DFT results

crystal & case & functional & remark & result \\
\hline
indium gallium oxide (amorphous, 1 In per 2 Ga) & O atom (bonded to 2 In and 1 Ga; 2.46 Å from the defect) at interstitial H (charge -1; as H on metal; nearest metals In at 1.8 Å, Ga at 1.9 Å, Ga at 2.6 Å, In at 2.7 Å and Ga at 3.2 Å) & r2SCAN & such values missed their lab check; a learned potential made the glass; usually not the lowest form at this charge & ¹⁷O quadrupole coupling constant (C_Q) 4.37 MHz; electric field gradient asymmetry parameter 0.40 \\
bixbyite diindium trioxide & tin substituting for indium next to zinc substituting for indium (SnIn–ZnIn), charge +1, spin 1/2, on the In site with 6 O at a mean 2.19 Å and the In site with 6 O at a mean 2.19 Å, about C1 symmetry, nucleus: In with 6 O at 2.12 to 2.26 Å, 2.26 Å from the atom with the most spin & DD-PBE0 on HSE06 geometries & a lower, rearranged state exists; the isotropic part lacks core polarization & indium-115 isotropic HFC constant -58.4 MHz; axial component of the ¹¹⁵In hyperfine tensor, (A∥ − a$_{iso}$)/2 -2.25 MHz \\